{"compound": "La4N2Se3", "space_group": "C2/c", "system": "holes", "method": "r2SCAN+SOC", "Seebeck coefficient at 900 K and a carrier concentration of 1e+18 cm⁻³ [μV/K]": 790, "Seebeck coefficient at 900 K and a carrier concentration of 1e+19 cm⁻³ [μV/K]": 592, "Seebeck coefficient at 900 K and a carrier concentration of 1e+20 cm⁻³ [μV/K]": 394, "Seebeck coefficient at 900 K and a carrier concentration of 1e+21 cm⁻³ [μV/K]": 198}